We ran DFT-PBEsol on a F_O center (5-fold site) in Rb2Sb2Al2O7 (P-3m1) (1 in every 14 substituted) and found that its substitution energy is 0.1 eV.
We ran r2SCAN+rVV10 on an Ir_Pt center (site 5 of 6) in Pt6Pd4Si5 (C2) (1 in every 12 substituted) and found that its density of states within about 0.4 eV of the Fermi level is 0.358 states/eV per atom.
When a tetragonal scheelite BiVO4(101) slab (d_slab = 14.0 Å) is calculated with DFT (LDA), the calculated smallest direct gap is 2.333 eV.
We ran LAK on WTiSi3C5 (P3m1) (remark: doubtful: the cell's symmetry or starting geometry may have kept it from a lower structure) and found that its density of states within about 0.4 eV of the Fermi level is 0.278 states/eV per atom.